DFT results

HSE06 run on zinc-blende ZnS, substitutional tin impurity at the zinc site finished: highest stable defect charge state = 2 e, lowest charge state that is stable = 0.00 e